DFT results

| compound | space group | theory | formation energy [eV per atom] |
|---|---|---|---|
| tetragonal Al4CaW2 | I4/mmm, No. 139 | r2SCAN | -0.19 |
| rhombohedral Ge3Te4 | R-3m, No. 166 | HSE06+D3 | -0.05 |
| monoclinic HfNTi | C2/m, No. 12 | r2SCAN | -1.32 |
| monoclinic Ag2CdS2Se2Si | C2, No. 5 | r2SCAN | -0.50 |